Simulation summary

| Formula | Space group | Case | Theory | Result |
|---|---|---|---|---|
| Ru<sub>5</sub>Nb<sub>2</sub>Ti<sub>3</sub> | P-1 | Zr on the Nb site (Zr<sub>Nb</sub>), 1 in 6 | vdW-DF3-opt2 | electronic density of states near the Fermi level (within about 0.4 eV) 0.686 states/eV per atom |
| HgRh<sub>3</sub>La<sub>2</sub> | R-3m | - | hybrid DFT (HSE06) | electronic density of states near the Fermi level (within about 0.4 eV) 0.479 states/eV per atom |
| InNi<sub>2</sub>Lu<sub>2</sub> | P4/mbm | Ga on the In site (Ga<sub>In</sub>), 1 in 6 | SG4 | electronic density of states near the Fermi level (within about 0.4 eV) 0.689 states/eV per atom |
| V<sub>2</sub>Nb | P6<sub>3</sub>/mmc | - | WC | electronic density of states near the Fermi level (within about 0.4 eV) 1.035 states/eV per atom |
| Pt2B | Fddd | neutral Pt vacancy, 24-atom cell | hybrid DFT (HSE06) | electronic density of states near the Fermi level (within about 0.4 eV) 0.215 states/eV per atom |
| Rh<sub>3</sub>Ir<sub>3</sub>Mo<sub>2</sub> | P-6m2 | Pt on the Ir site (Pt<sub>Ir</sub>), 1 in 9 | DFT (r2SCAN) | electronic density of states near the Fermi level (within about 0.4 eV) 0.745 states/eV per atom |
| CuSrO<sub>2</sub> | Cmcm | Mn on the Cu site (Mn<sub>Cu</sub>), 1 in 8 | r2SCAN+rVV10 | electronic density of states near the Fermi level (within about 0.4 eV) 0.158 states/eV per atom; largest local spin magnetic moment μ<sub>spin</sub> 3.340 μ_B |
| TiNb<sub>4</sub>TaC<sub>3</sub> | Cm | neutral Ta vacancy defect (Vac<sub>Ta</sub>), 36-atom cell | BEEF-vdW | electronic density of states near the Fermi level (within about 0.4 eV) 0.562 states/eV per atom |
| GaRhLa | P4/nmm | - | r2SCAN+D3(BJ)-ATM | electronic density of states near the Fermi level (within about 0.4 eV) 0.670 states/eV per atom |
| Pt<sub>6</sub>Mg<sub>2</sub>B | Fm-3m | - | DFT (r2SCAN) | electronic density of states near the Fermi level (within about 0.4 eV) 0.484 states/eV per atom |
| WC-type NbN | P-6m2 | Ge substituting for Nb, 1 in 18 | rev-vdW-DF2 | electronic density of states near the Fermi level (within about 0.4 eV) 0.248 states/eV per atom |
| Ir<sub>6</sub>WNb | P-6m2 | - | DFT (PBEsol) | electronic density of states near the Fermi level (within about 0.4 eV) 0.462 states/eV per atom |
| Ag<sub>2</sub>MgAsS<sub>4</sub> | I-4 | Cd on the Ag site (Cd<sub>Ag</sub>) (site 2 of 2), 1 in 8 | DFT (r2SCAN) | electronic density of states near the Fermi level (within about 0.4 eV) 0.218 states/eV per atom |
| ordered VW<sub>0.5</sub>Mo<sub>0.5</sub>Te<sub>4</sub> | Pmm2 | Se on the Te site (Se<sub>Te</sub>) (next to 2 Mo and 1 V), 1 in 16 | r2SCAN+rVV10 | electronic density of states near the Fermi level (within about 0.4 eV) 0.409 states/eV per atom; total spin moment per cell 3.406 μ_B; largest local spin magnetic moment μ<sub>spin</sub> 1.343 μ_B |
| La6PSb5 | C2/m | - | r2SCAN+SOC | electronic density of states near the Fermi level (within about 0.4 eV) 0.134 states/eV per atom |
| RuWTaTi | P4mm | - | hybrid DFT (HSE06) | electronic density of states near the Fermi level (within about 0.4 eV) 0.443 states/eV per atom |
| VCo3 | Pm-3m | - | DFT (LDA) | electronic density of states near the Fermi level (within about 0.4 eV) 0.971 states/eV per atom |
| SnNiRhHf | F-43m | neutral Rh antisite on the Hf site (Rh<sub>Hf</sub>), 32-atom cell | HISS | electronic density of states near the Fermi level (within about 0.4 eV) 0.431 states/eV per atom |
| Ta<sub>2</sub>Si | I4/mcm | Ti on the Si site (Ti<sub>Si</sub>), 1 in 8 | DFT (PBEsol) | electronic density of states near the Fermi level (within about 0.4 eV) 0.731 states/eV per atom |
| Rh<sub>6</sub>LaSe<sub>8</sub> | R-3 | neutral Se antisite on the Rh site (Se<sub>Rh</sub>), 30-atom cell | DFT (r2SCAN) | electronic density of states near the Fermi level (within about 0.4 eV) 0.408 states/eV per atom |
| Mo<sub>17</sub>NbC<sub>9</sub> | Cm | - | DFT (PBEsol) | electronic density of states near the Fermi level (within about 0.4 eV) 0.620 states/eV per atom |
| Ti3TaC2As2 | P3m1 | N substituting for C (next to 6 Ti), 1 in 8 | DFT (LDA) | electronic density of states near the Fermi level (within about 0.4 eV) 0.451 states/eV per atom |
| Y2Ag | P-62m | - | rMS-RPBEl | electronic density of states near the Fermi level (within about 0.4 eV) 0.874 states/eV per atom |
| Zr5Sn3C | P63/mcm | In substituting for Sn, 1 in 12 | DFT (PBEsol) | electronic density of states near the Fermi level (within about 0.4 eV) 0.570 states/eV per atom |